Compound, Space group, Method, Vzz(Sc) [×10²¹ V/m²], Electric field gradient asymmetry η at the scandium nucleus, Modulus of the scandium nuclear quadrupole coupling e²Qq/h [MHz], Highest NQR transition frequency for Sc [MHz], Vzz(Mg) [×10²¹ V/m²], Electric field gradient asymmetry η at the magnesium nucleus
rhombohedral Sc₂MgS, R3̄m, r²SCAN, 1.10, 0.00, 5.85, 1.25, -1.81, 0.00